Calculated properties

Formula & Space group & Functional & Result \\
\hline
V4O3F2 & P-3m1 & r2SCAN+U+rVV10 & max. atomic moment 2.19 μ_B; volume magnetization μ$_{0M}$ 0.00 T; energy advantage of parallel spin alignment over the best alternative arrangement -271 meV per magnetic atom \\
Tl2La2Ti3O10 & C2/m & r²SCAN & ρ 6.96 g/cm³; crystal binding energy relative to isolated atoms 6.28 eV atom⁻¹ \\